Simulation summary

Compound  Symmetry  Method  Result
Pu₂MgI₆  C2/m  r2SCAN+rVV10  local magnetic moment on Pu 5.39 Bohr magnetons
PuCuCsCl₆  C2  r2SCAN+rVV10  local magnetic moment on Cu -0.40 Bohr magnetons; local magnetic moment on Pu 4.33 Bohr magnetons
Ti2NbFe3  P4/mmm  r²SCAN  local magnetic moment on Ti -0.85 Bohr magnetons; local magnetic moment on Nb -0.57 Bohr magnetons
PaLa₂Tl₂S₆  C2/m  r2SCAN+rVV10  local magnetic moment on Pa 0.88 Bohr magnetons
RhFeTa₄  P4/mcc  r²SCAN  local magnetic moment on Ta -0.08 Bohr magnetons; local magnetic moment on Fe 1.39 Bohr magnetons; local magnetic moment on Rh -0.04 Bohr magnetons
Pu₃MnNa₄Se₈  R-3m  r2SCAN+rVV10  local magnetic moment on Mn 4.48 Bohr magnetons; local magnetic moment on Pu 4.62 Bohr magnetons
CmVO₃  Pnma  r2SCAN+U  site-projected magnetic moment of curium 6.36 Bohr magnetons; local magnetic moment on V -1.50 Bohr magnetons
PuRb₆O₆  R-3  r2SCAN+U  local magnetic moment on Pu 2.23 Bohr magnetons; local magnetic moment on O -0.10 Bohr magnetons
C12H8Cl2N4Ni  P21/c  r2SCAN+rVV10  local magnetic moment on Ni 1.59 Bohr magnetons; local magnetic moment on Cl 0.11 Bohr magnetons
InMgSc₆  P4/mmm  r²SCAN  local magnetic moment on In -0.06 Bohr magnetons
TiSc₃Mg₂S₈  R-3m  r²SCAN  local magnetic moment on Ti 0.78 Bohr magnetons
NaU(SO4)2·H2O  P3221  r2SCAN+U  local magnetic moment on U 2.59 Bohr magnetons
Pd2SnS3  P-3m1  r²SCAN  local magnetic moment on Sn 0.03 Bohr magnetons; local magnetic moment on S 0.05 Bohr magnetons
PuCuBr₆  C2/m  r2SCAN+U+rVV10  local magnetic moment on Cu -0.47 Bohr magnetons; local magnetic moment on Pu 4.06 Bohr magnetons
Ga₂ZnRh₄Ni  P4/mmm  r²SCAN  local magnetic moment on Ni 1.14 Bohr magnetons; local magnetic moment on Rh 0.32 Bohr magnetons
MnTl₂RbCl₆  P2₁/c  r2SCAN+U+rVV10  local magnetic moment on Mn 3.83 Bohr magnetons
ReCs₃F₈  P6₃mc  r²SCAN  local magnetic moment on Re 0.97 Bohr magnetons
C16H16Np  P21/c  r2SCAN+rVV10  local magnetic moment on Np 3.03 Bohr magnetons
Y6NiGa2  P-62m  r²SCAN  local magnetic moment on Ni 0.12 Bohr magnetons; local magnetic moment on Ga -0.11 Bohr magnetons
Cs2Ce2PaS6  C2/m  r2SCAN+rVV10  local magnetic moment on Ce 1.00 Bohr magnetons; local magnetic moment on Pa 0.89 Bohr magnetons
Ca₂Sr₃Ba₄  C2/m  r²SCAN  local magnetic moment on Ca 0.03 Bohr magnetons
Cr₂FeCuO₇  P1  r2SCAN+U  local magnetic moment on Cu 0.63 Bohr magnetons; local magnetic moment on Fe 3.88 Bohr magnetons
FeF₆  C2/c  r2SCAN+U+rVV10  local magnetic moment on Fe 3.19 Bohr magnetons
RuMnCsCl₆  P312  r2SCAN+U+rVV10  local magnetic moment on Mn 4.47 Bohr magnetons; local magnetic moment on Ru -0.72 Bohr magnetons